DFT results

When a Ga atom (bonded to 4 O; 3.55 Å from the defect) at interstitial H (charge -1; as H on metal; nearest metals Ga at 1.5 Å, Ga at 3.6 Å, Ga at 3.6 Å and Zn at 3.9 Å) in low-density amorphous structure of InGaZnO₄ at 4.75 grams per cubic centimetre is calculated with DFT-r2SCAN (remark: not checked against measurements; a learned potential made the glass; usually not the lowest form at this charge; without the cell's charged background, about 0.2 eV higher per unit of positive charge; with the core hole its sign may differ), the initial-state Ga 1s binding energy relative to the average for gallium in the defect-free film is 0.48 eV and the initial-state Ga 1s core-level binding energy shift relative to the same atom in the defect-free structure is -0.18 eV. We ran optB88-vdW//rev-vdW-DF2 on the reaction Co(iPr-dad)2(g) + 3/2 Al(CH3)2Cl(g) → CoAl(s) + 1/2 AlCl3(g) + 23/6 CH3CHCH2(g) + 4 HCN(g) + 7/2 CH4(g) (iPr-dad: 1,4-diisopropyl-1,4-diazabutadiene) (remark: this method missed its lab check, putting depositions too far uphill) and found that its electronic contribution to the reaction energy is 4.74 eV, its ΔG at 200 °C with each gas at 1 bar is -2.87 eV, its ΔG at 300 °C with each gas at 1 bar is -4.30 eV and its ΔG at 400 °C with each gas at 1 bar is -5.72 eV. When gaseous AlCl2(NCO) (name: dichloro(isocyanato)aluminium) is calculated with ωB97M-V//ωB97X-D3(BJ), the nitrogen 2p content of the orbital vacated by vertical electron removal is 48 %, the oxygen 2p content of the orbital vacated by vertical electron removal is 29 %, the chlorine 3p content of the orbital vacated by vertical electron removal is 21 % and the √⟨r²⟩ of the orbital emptied upon vertical ionization is 2.2 angstrom. When brittle cleavage on a (111) plane containing an interstitial hydrogen layer in Al (aluminium) [No. 225] (H coverage 7.26 atoms nm⁻² or 1 per 2 primitive 1×1 cells, no net cell charge, cleavage through a 2.30 Å interlayer gap, H on the relaxed free surface after separation) is calculated with DFT-r2SCAN, the WF (of the face with H) is 3.86 eV. When an C atom in an interstitial site of the asymmetric 70° (10 6̄ 4̄ 1)/(8 6̄ 2̄ 9̄) GB in hcp Ru (site ranked 1 of 94 by stability with a machine-learned interatomic potential (1 = most stable), 0.99 solute atoms/nm²) is calculated with LAK + Landauer transport (remark: the same calculation in r2SCAN missed its lab check on pure metals' clean boundaries), the excess specific resistance relative to the clean boundary is -0.019 fΩ m², the RA product is 0.746 fΩ m², the average reflection probability R for electrons incident from the (10 6̄ 4̄ 1) grain is 51.2 %, the average reflection probability R for electrons incident from the (8 6̄ 2̄ 9̄) grain is 57.0 % and the Landauer conductance per unit area is 0.7254 ×10¹⁵ S/m². When an O atom (bonded to 1 In and 3 Ga; 3.61 Å from the defect) at interstitial H (charge +1; as a hydroxyl; nearest metals Ga at 2.5 Å, In at 2.7 Å, Zn at 2.7 Å, In at 2.9 Å and Ga at 2.9 Å) in a-In–Ga–Zn–O with cation ratio In:Ga:Zn = 1:2:1 is calculated with DFT-r2SCAN (remark: such values missed their lab check; a learned potential made the glass), the ¹⁷O QCC (C_Q) is -3.08 MHz and the quadrupolar asymmetry parameter ηQ is 0.36. We ran harmonic transition-state theory on r²SCAN+rVV10//rev-vdW-DF2 on the transfer of one CH₃CH(CH₂)CH₃ ligand from adsorbed Al(CH₃CH(CH₂)CH₃)2I to the Al/Sc-terminated Al₃Sc(111) surface to leave adsorbed Al(CH₃CH(CH₂)CH₃)I (remark: the same calculation in rev-vdW-DF2 missed its lab check on barriers; an adsorbate has partly split) and found that its log₁₀ of the forward rate constant kf (s⁻¹) at 200 °C is 4.7, its log₁₀ of the forward rate constant kf (s⁻¹) at 300 °C is 6.1 and its log₁₀ of the forward rate constant kf (s⁻¹) at 400 °C is 7.0. When a single Mo adatom on free-standing monolayer h-BN containing a B monovacancy with its 3 edge atoms substituted by O (relaxed adsorption geometry) is calculated with r²SCAN+rVV10, the QB(Mo) is 0.08 e, the Hirshfeld spin population of Mo, N↑ − N↓ is 5.66 μ_B, the total magnetization is 6 μ_B and the distance of closest approach between Mo and O atoms is 2.96 angstrom. When the reaction Hf(acac)2* + F* + Hacac(g) → Hf(acac)3* + HF(g) at the added Hf atom (originally bonded to 6 F) on (100) surface of HfF₄ with one extra HfF₄ unit (surface area of 1.52 nm² per cell) is calculated with HSE06-D3(BJ)//r²SCAN+rVV10 (remark: not checked against measurements; a state may be metastable; crowded by its periodic images), the ΔE_uptake of the ligand is -0.30 eV. When Se on O's site in monoclinic HfO2 [P21/c] (on the O site with 3 Hf neighbours at a mean 2.08 Å, net spin 0 μB at charge +6 and 1 μB at charge +5, in a metastable form at charge +5) is calculated with DD-r²SCAN (remark: it has rearranged away from the named sites; one charge is never the lowest (negative U); an unsure charge correction; such values missed their lab check), the emission bandwidth at 0 K for electron capture by a center of charge +6 is 0.49 eV. We ran B2GP-PLYP-D3(BJ)//ωB97X-D3(BJ) on the gas-phase dissociation SnMeCl2 → SnCl2 + CH3 (remark: not checked against measurements) and found that its bond dissociation energy at 0 K is 0.86 eV. We ran harmonic transition-state theory on optB88-vdW//rev-vdW-DF2 on the elementary step cyclo[CCCHCHCHCH]* → cyclo[CCCCHCHCH]* + H* on the Rh(211) surface (remark: the same calculation in rev-vdW-DF2 missed its lab check on barriers) and found that its log₁₀ of the forward rate constant kf (s⁻¹) at 200 °C is 4.1, its log₁₀ of the forward rate constant kf (s⁻¹) at 300 °C is 5.7, its log₁₀ of the forward rate constant kf (s⁻¹) at 400 °C is 6.9 and its log10 of the reverse rate constant in s⁻¹ at 300 °C, per site at unit coverages is 6.1. We ran ωB97M-V with measured sublimation enthalpies and rev-vdW-DF2's formation energy of the solid on the reaction 3 Ir(Me-amd)(CO)2(g) + 5/2 Si2H6(g) → Ir3Si5(s) + 3 CH3CHNCH3(g) + 3 HCN(g) + 6 CO(g) + 9 H2(g) (Me-amd: N,N'-dimethylacetamidinate) (remark: this method missed its lab check) and found that its ΔH_rxn(298 K) is -0.12 eV. When zinc- and silicon-codoped wurtzite Al₀.₇₅Sc₀.₂₅N, with 2.08% and 2.08% of cation sites occupied, respectively (zero stress, one Al₃₄Sc₁₂SiZnN₄₈ special quasirandom structure (SQS)) is calculated with DFT-PBEsol, the ε11^S (static, ⊥ c) is 9.69 and the c-axis static dielectric constant, strain-clamped is 12.78. We ran harmonic transition-state theory on optB88-vdW//rev-vdW-DF2 on the loss of one F atom from adsorbed Al(CH₃)₂F to the Mo(111) surface, leaving Al(CH₃)₂* and F* (remark: the same calculation in rev-vdW-DF2 missed its lab check on barriers) and found that its log₁₀ of the forward rate constant kf (s⁻¹) at 200 °C is 4.9, its log₁₀ of the forward rate constant kf (s⁻¹) at 300 °C is 6.3, its log₁₀ of the forward rate constant kf (s⁻¹) at 400 °C is 7.3, its log10 of the reverse rate constant in s⁻¹ at 300 °C, per site at unit coverages is 10.7 and its log10 of the reactive sticking probability at 300 °C is 0.0. When the aqueous equilibrium [Al(H3SiO4)(H2O)5]²⁺ + H3SiO4⁻ ⇌ [Al(H3SiO4)2(H2O)4]⁺ + H2O (ligand, in any protonation state: silicate) is calculated with PBE0-D3(BJ)/SMD//B3LYP-D4 with no outer waters (remark: the same calculation in ωB97M-V/SMD missed its lab check; the method's mean absolute error on like measurements is 8.8 log units), the log10 of the stability constant at 25 °C is 17.4. We ran r²SCAN-D4//ωB97X-D3(BJ) on electron attachment to an isolated W(OH)₃ molecule with dissociation into neutral W(OH)₂ and the OH⁻ anion (remark: not checked against measurements; a ground state's spin is unsure) and found that its 0 K thermochemical limit for the reaction is 3.02 eV. When the band of the rock of CH3 bonded to Si (the highest in wavenumber of 3 such; 2 modes per cell) at the reacting site after the step N-H* + SiMe3Cl → N-SiMe2Cl* + CH4 on (0001) face of beta-Si₃N₄ carrying 6.0 NH₂ sites and 6.0 NH sites per nm² (in-plane cell area of 1.5 nm²) is calculated with rev-vdW-DF2 (remark: such values missed their lab check in r2SCAN+rVV10; the product may have lower forms), the intensity-weighted centroid of the harmonic frequencies is 825 cm⁻¹. When a single Cr atom on free-standing graphene with a double vacancy in its 555-777 reconstruction (activated state for permeation through the membrane) is calculated with r²SCAN+rVV10, the distance from the sheet's mid-plane is 0.16 angstrom, the QB(Cr) is 1.28 e, the Hirshfeld spin population of Cr, N↑ − N↓ is 2.03 μ_B, the total magnetization is 2 μ_B, the distance of closest approach between Cr and C atoms is 1.82 angstrom and the structural deformation energy of the sheet is 6.38 eV. We ran DFT-r2SCAN on F trapped at a vacancy of Al in Ni3Al [Pm-3m] (F next to 1 Al and 2 Ni, one Ni atom moved from its own site to a site of Al, including the vacancy's formation, F taken from HF with release of H2, removed Al referred to the pure element) (remark: not checked against measurements; run without spin, though r2SCAN would give the crystal moments) and found that its solution energy E_sol excluding zero-point energy is 5.01 eV and its E_sol (with ZPE) is 4.93 eV. When an O atom (bonded to 3 In and 1 Zn; 2.96 Å from the defect) at an O vacancy holding two H (charge 0; as two H on metals; the missing O was bonded to 2 In, 1 Ga and 1 Zn; nearest metals Ga at 2.0 Å, In at 2.4 Å, Zn at 2.4 Å, In at 2.5 Å and In at 3.2 Å) in a-In–Ga–Zn–O with cation ratio In:Ga:Zn = 4:1:1 is calculated with DFT-r2SCAN (remark: such values missed their lab check; a learned potential made the glass), the ¹⁷O QCC (C_Q) is 1.74 MHz and the quadrupolar asymmetry parameter ηQ is 0.11. When a freestanding 1.7 nm thick membrane with (001) surface orientation, made of TiSi₂ (titanium disilicide) [No. 70] (thickness of 8 atomic layers, top surface covered by an ordered layer of adsorbed hydrogen at 5.1 atoms nm⁻², lattice parameters ordered a < b < c) is calculated with PBEsol on rescaled r²SCAN geometries, the Fermi-level DOS normalized per conductor atom is 0.398 states/(eV atom). We ran LAK on r²SCAN geometries on an O atom (neighbours Zn at 1.83 Å (which has 3 O), Zn at 1.93 Å (4 O), Zn at 1.94 Å (4 O); 3.13 Å from the defect) at an O vacancy (charge +1; the missing O was bonded to 1 Ga and 3 Zn; nearest metals Ga at 1.7 Å, Zn at 1.9 Å, Zn at 2.5 Å, Zn at 2.7 Å and Ga at 3.2 Å) in a-GaZnO (Ga:Zn = 1:5) (remark: a learned potential made the glass; this form is never the stable one in HSE06) and found that its s-orbital spin population in the atom's PAW sphere is 0.006 electrons and its atomic p spin population (PAW sphere) is 0.079 electrons. We ran r²SCAN on an unrelaxed geometry taken from a crystal on gaseous Ti(C15H27NSi)(C4H6) (C15H27NSi has SMILES Cc1c(C)c(C)[c-]([Si](C)(C)[N-]C(C)(C)C)c1C, C4H6 has SMILES C=CC=C) (from the crystal with space group P212121, 4 formula units per primitive cell, an ordered model of a disordered crystal) and found that its energy of the S = 1 state relative to the S = 0 state is 174 kJ/mol.